[DFT-HSE06] MgCoPd6 (P4/mmm), Pt_Pd (next to 4 Mg and 8 Pd), sublattice concentration 1/24: DOS within ~0.4 eV of E_F = 0.513 states/eV per atom, spin polarization near E_F = -41.73 %, total spin moment per cell = 15.55 μ_B, largest local magnetic moment (spin contribution) = 2.555 μ_B
[DFT (LDA)] TaWMo3S10 (Cm) (remark: doubtful: it includes the strain energy of another functional's geometry): E_form = -1.16 eV per atom
[DFT-HSE06] Ga4Al3P7 (Imm2), neutral V_P (site 1 of 4), 28-atom supercell, referenced to the pure elements (remark: doubtful: it includes the strain energy of another functional's geometry): formation energy E_f = 4.27 eV
[DFT-HSE06] RuPt4Cu2Al (P4/mmm), neutral V_Cu (next to 8 Pt and 4 Ru), periodic cell with 32 atoms: DOS within ~0.4 eV of E_F = 0.551 states/eV per atom
[DFT-HSE06] Ru3Sn2S2 (R-3m), neutral V_Sn (6-fold site), periodic cell with 28 atoms: DOS within ~0.4 eV of E_F = 0.602 states/eV per atom
[GAM] TiMoGe4 (C2/m), Zr_Ti, sublattice concentration 1/6: DOS within ~0.4 eV of E_F = 0.370 states/eV per atom
[N12] La2RhAl4Ge2 (I4/mmm), (100) surface, 8.5 Å film: work function Φ = 3.25 eV
[DFT-r2SCAN] ZrTi3Fe4 (P4/mmm), neutral Fe vacancy, 32-atom cell (remark: doubtful: the result may have an error that comes from the set-up or the analysis): avg. 1NN radial relaxation around the defect (+ outward, − inward) = -0.021 Å
[MGGAC] Zr3Pt2AuAl3 (P31m), neutral Au_Zr, periodic cell with 54 atoms: DOS within ~0.4 eV of E_F = 0.489 states/eV per atom
[mBEEF] LaZnAs2, (100) thin film, approximately 8 Å thick, indexed in the unit cell of the ordered structure: DOS within ~0.2 eV of E_F = 0.191 states/eV per atom
[r2SCAN+SOC] Sr2Pd4Sn3As (P-4m2), neutral Sn_Pd (site 2 of 3), 30-atom supercell, referenced to the pure elements (remark: doubtful: it includes the strain energy of another functional's geometry): formation energy E_f = 0.87 eV
[MS-PBEl] Pd8Zn2Se (P4/mmm), Br_Se, sublattice concentration 1/4 (remark: doubtful: it includes the strain energy of another functional's geometry): energy of substitution = 2.04 eV
[DFT-PBEsol] ordered PdSnTe3.5Se0.5 (P1): E_form = -0.18 eV per atom
[DFT-r2SCAN] K2CdSnS4 (C2): electron effective mass m* = 0.38 m₀
[HLE17] monoclinic InVO4 (C2/m), Mn_In (site 2 of 2), sublattice concentration 1/4: total spin moment per cell = 4 μ_B, largest local magnetic moment (spin contribution) = 3.908 μ_B
[DFT-HSE06] Au8Ag3In2(110) (Cmmm), d_slab = 14.0 Å: work function Φ = 4.51 eV
[DFT-HSE06] TiRhAs, (110) thin film, about 8 Å thick, orientation given in the ordered crystal's axes, with antimony in place of the outermost arsenic: electron affinity = 3.98 eV
[DFT-r2SCAN] HfS2 (Fd-3m), neutral O_i, periodic cell with 24 atoms: maximum host-atom displacement = 0.815 Å
[optB88-vdW] ordered Hf0.25Ti0.75Zr2N (C2/m) (remark: doubtful: it includes the strain energy of another functional's geometry): ΔE_mix vs. Immm HfZr2N and Immm TiZr2N = 7.718 meV/atom
[DFT-HSE06] ordered YPt2In0.5Al0.5, (10-10) thin film, about 8 Å thick, with cobalt in place of the outermost platinum (remark: doubtful): work function Φ = 3.42 eV
[BEEF-vdW] La2Ag4ZnGa3 (P-4m2): DOS within ~0.4 eV of E_F = 0.676 states/eV per atom
[optB88-vdW] GeS2 (Fdd2), (010) surface, 15.0 Å film: electron affinity = 4.79 eV
[LDA+U] beta-MgMoO4 (C2/m), Mn substituting for Mo (site 2 of 2), 1 in 4: total spin moment per cell = 1 μ_B, largest local magnetic moment (spin contribution) = 1.001 μ_B
[DFT-HSE06] Zr3Ni4Sb2As2 (Fmm2), neutral As_Sb, periodic cell with 33 atoms: calculated maximum bandgap in the neighbourhood of the Fermi energy = 0.776 eV, calculated E_gap (HOMO-LUMO) = 0.776 eV
[mBEEF] Hf3MnIr2(110) (P4/mmm), d_slab = 9.2 Å: DOS within ~0.2 eV of E_F = 0.481 states/eV per atom, spin polarization near E_F = -17.83 %, largest local magnetic moment (spin contribution) = 3.771 μ_B
[DFT-r2SCAN] ilmenite ZnSnO3(11-20), d_slab = 5.3 Å: surface energy per unit area = 1.30 J/m^2
[DFT-HSE06] MgLaZnIn2 (I-4m2), (100) surface, 6.7 Å film: calculated bandgap = 0.00 eV
[DFT-PBEsol] ordered Cs0.5Rb0.5ZnP (P-3m1): second-order elastic constant C13 = 9.96 GPa, second-order elastic constant C33 = 60.88 GPa, second-order elastic constant C44 = 16.81 GPa, ν_VRH = 0.221, longitudinal sound velocity v_l (polycrystalline) = 4.170 km/s, polycrystalline transverse sound velocity = 2.495 km/s
[rev-vdW-DF2] ordered GaSe0.375S0.625 (Cm): E_form = -0.67 eV per atom
[PET-OMAD-S (machine-learned potential)] Y4SeS2 (R-3m): lowest Γ-point phonon frequency excluding acoustic modes (imaginary reported as negative) = 70.55 cm^-1
[r2SCAN+rVV10] wolframite NiWO4, P_O (next to 1 Ni and 2 W), sublattice concentration 1/16 (remark: not the ground state; doubtful: it includes the strain energy of another functional's geometry): energy of substitution = 5.61 eV
[DFT-PBEsol] Ta2NbRh2Co7 (P4mm): DOS within ~0.4 eV of E_F = 0.998 states/eV per atom